DFT results

Q: What does DFT (r2SCAN) give for Ti$_2$GaGe$_3$ (space group C222) (partner: Ru(0001), face: (0 1 0))?
A: The work of adhesion to Ru(0001) by r2SCAN is 3.88 J/m².

Q: What does DFT (r2SCAN) give for LaTiGe3 (space group P63/mmc)?
A: The work of adhesion to Ru(0001) by r2SCAN is 2.69 J/m² and the wetting ratio with Ru(0001) by r2SCAN is 0.477.

Q: What does DFT (r2SCAN) give for Co4Rh4Si (space group I4/mmm) (partner: Ru(0001), face: (3 0 1))?
A: The work of adhesion to Ru(0001) by r2SCAN is 4.35 J/m².

Q: What does DFT (r2SCAN) give for ordered TiGe$_{0.25}$Si$_{1.75}$ (space group I2$_1$2$_1$2$_1$)?
A: The work of adhesion to Ru(0001) by r2SCAN is 4.95 J/m² and the wetting ratio with Ru(0001) by r2SCAN is 0.88.

Q: What does DFT (r2SCAN) give for Nb2SnC MAX phase (space group P63/mmc)?
A: The work of adhesion to Ru(0001) by r2SCAN is 4.98 J/m².

Q: What does DFT (r2SCAN) give for ZrCu2Zn (space group Fm-3m) (partner: Ru(0001), face: (1 1 0))?
A: The work of adhesion to Ru(0001) by r2SCAN is 4.03 J/m².